{"compound": "diamond cubic Si", "space_group": "Fd-3m", "system": "Pt on Si's site next to Sn on Si's site, charge +1, spin 1/2, about Cs symmetry, nucleus: Si with 3 Si at 2.34 to 2.36 Å and 1 Pt at 2.35 Å, with the most spin", "method": "PBEsol on HSE06 geometries", "local spin population from Voronoi analysis [electrons]": 0.161}
{"compound": "HfO2/SiO2 on Si0.75Ge0.25(001) strained to Si", "system": "Si dangling bond (backed by one Ge, one O and one Si) with added S (charge -1; 0.2 Å into the Si0.75Ge0.25 from the Si0.75Ge0.25/SiO2 interface at the channel's upper face; nearest its centre are S at 1.0 Å, Si at 1.0 Å and O at 2.4 Å) in a stack", "method": "PBEsol on HSE06 geometries", "remark": "atoms' shifts narrowly missed their lab check; one small model of the interface; the alloy is an ordered stand-in", "defect-induced initial-state Si 2p binding-energy shift for one atom 3.8 Å from the defect center (higher-valued of 2 site types at that distance) [eV]": -0.19, "defect-induced initial-state Si 2p CLS of a single atom at 3.9 Å from the centre of the defect [eV]": -0.28, "defect-induced initial-state Si 2p CLS of a single atom at 4.0 Å from the centre of the defect [eV]": -0.16, "defect-induced initial-state Si 2p CLS of a single atom at 4.2 Å from the centre of the defect [eV]": -0.28, "defect-induced initial-state Ge 2p CLS of a single atom at 4.5 Å from the centre of the defect [eV]": -0.27}
{"compound": "anatase (titanium(IV) oxide)", "system": "vanadium-on-Ti substitution, total magnetic moment 0 μB for q = +1 and 1 μB for q = 0", "method": "HISS + one-dimensional multiphonon theory with HSE06 coupling", "remark": "the carrier changes its orbital on the way; the host also self-traps holes; such values missed their lab check badly, and real capture can be far faster", "σp(T = 300 K) for direct multiphonon capture of a hole at a defect of charge 0 [cm²]": 4.5e-20}
{"compound": "reaction Ru(Me-amd)(CO)* → Ru(CO)* + Me-amd* on Ru(10-15) precovered with 11.8 O per nm²", "system": "1.35 nm² cell, Me-amd: N,N'-dimethylacetamidinate", "method": "RPBE//rev-vdW-DF2", "remark": "the saddle has no imaginary mode on a rigid slab; the search may have missed a lower arrangement of the layer; DFT didn't follow the whole path", "forward barrier Ea,fwd, referenced to the adsorbed reactant [eV]": 2.02}
{"compound": "amorphous Ga-Zn mixed oxide with a molar Ga-to-Zn ratio of 2:1", "system": "O atom (of a hydroxyl; neighbours Zn at 1.91 Å (which has 4 O), Ga at 2.03 Å (5 O); H at 0.974 Å; 0.97 Å from the defect) at interstitial H (charge +1; as a hydroxyl; nearest metals Zn at 2.4 Å, Zn at 2.5 Å, Ga at 2.6 Å, Zn at 2.7 Å and Ga at 3.0 Å)", "method": "r2SCAN with half a core hole", "remark": "such values missed their lab check; a learned potential made the glass; includes a lasting rearrangement of the glass", "defect-induced shift of the same atom's O K-edge onset [eV]": 1.56, "centre-of-gravity shift of the O K-edge absorption spectrum with respect to the same atom in the defect-free cell [eV]": 0.79}
{"compound": "bulk InSb (F-43m) in which 6.25% of the antimony sites are occupied by selenium (impurity density 9.0×10²⁰ cm⁻³)", "system": "non-SOC calculation, ordered array of charge-neutral dopants, undoped r2SCAN+rVV10 cell parameters", "method": "r2SCAN", "remark": "the same calculation in HSE06 missed its lab check", "calculated bandgap shift of the undoped host with the same number of added electrons and a uniform compensating background [eV]": -0.004}
{"compound": "C", "space_group": "Fd-3m", "system": "Be on C's site next to a vacancy of C, net spin 0 μB at charge 0 and 1 μB at charge -1", "method": "HISS", "remark": "other motions may carry the capture; the carrier moves to other atoms on the way, and a lower barrier may exist; the carrier changes its orbital on the way; such barriers missed their lab check, and real ones can be far lower", "nonradiative hole capture barrier in the Marcus approximation, charge state -1 before capture [eV]": 2.26}
{"compound": "amorphous In-Ga-Zn oxide (In:Ga:Zn = 2:3:1)", "system": "Ga atom (neighbours O at 1.81, 1.85, 1.85 and 1.94 Å; nearest metal In at 3.05 Å; 2.7 Å from the defect) at interstitial H (charge +1; as a hydroxyl; nearest metals Ga at 2.5 Å, In at 2.6 Å, Ga at 2.7 Å, In at 2.9 Å and Ga at 2.9 Å)", "method": "r2SCAN", "remark": "such values missed their lab check; a learned potential made the glass", "⁷¹Ga quadrupolar coupling constant C_Q [MHz]": 18.9, "EFG asymmetry parameter η": 0.49}
{"compound": "(Na, F) co-substituted perovskite CaTiO3 (1 Na on Ca sites and 1 F on O sites per 8 formula units)", "system": "most stable configuration found, stress-free, Pm symmetry, pseudocubic setting (a ≤ b ≤ c)", "method": "LDA", "remark": "not checked against measurements; the perovskite cell's tilts and polarity may come from its cation order; includes local shifts around the defects", "average Ti polar off-centering along a [Å]": 0.020, "average b-axis polar displacement of titanium atoms [Å]": 0.000, "average Ti polar off-centering along c [Å]": 0.069}
{"compound": "calcium- and hafnium-codoped wurtzite Al0.67Sc0.33N, with 8.33% and 8.33% of cation sites occupied, respectively", "system": "cell relaxed to zero stress, single Al24Sc16Hf4Ca4N48 SQS, lowest-energy polarization inversion path found with no imposed uniformity, 48 f.u.", "method": "r2SCAN+rVV10", "remark": "not checked against measurements", "ferroelectric switching energy barrier [meV per formula unit]": 38.1}
{"compound": "(111) facet of In2O3 in the bixbyite structure, hydroxylated to 3.4 bridging OH per nm²", "system": "surface In atom (bonded to 5 O, and to N of the adsorbate; 1.1 Å below the adsorbate-free surface's top heavy atom) beside the adsorbed product of the step O-Sn(NMe2)3* + H2O → O-Sn(NMe2)2(OH)* + HNMe2 (earlier: Sn(NMe2)4 binds at O-H and loses NMe2 as HNMe2), adsorbate coverage of 0.56 per nm²", "method": "PBEsol ΔSCF on r2SCAN+rVV10 geometries", "remark": "its lab check passed, but had no case like this; its calibration, in a metal, may not carry over; the product may have lower forms", "In 3d5/2 core-level binding energy (CLBE, from the surface's pre-adsorption vacuum level, aligned to one measured peak) [eV]": 448.27}
{"compound": "Mo3Si (trimolybdenum silicide)", "space_group": "Pm-3n, cubic", "system": "Nb-on-Mo substitution (Nb_{Mo}), rich limits from the elemental reference phases or the onset of spontaneous vacancy formation, neglecting secondary compound phases", "method": "optB86b-vdW on r2SCAN geometries", "remark": "not checked against measurements", "dissolution energy of Nb from bulk Nb (Mo-rich) [eV]": -0.35, "dissolution energy of Nb from bulk Nb (Si-rich) [eV]": -0.75}